Calculated properties

Formula & Symmetry & System & Functional & Remark & ΔE$_f$ [eV] \\
\hline
BaIrRhB2 & I-4m2 & neutral Ir interstitial, 25-atom cell, from the pure elements & PET-MAD-S 1.6 (machine-learned potential) & - & 0.1 \\
FeMn2S4 & Cm & neutral Fe vacancy, 28-atom cell, from the pure elements & PET-OMat-S (machine-learned potential) & doubtful & 1.4 \\
D019 Mg$_3$Y & - & V$_\text{Mg}^{0}$, 24-atom cell, Mg-rich growth conditions & r²SCAN & - & 1.5 \\
Al1 Ca6 Zn1 & No. 12 & V$_\text{Al}^{0}$, 32-atom supercell, referenced to the pure elements & PET-MAD-S 1.6 (machine-learned potential) & - & 0.7 \\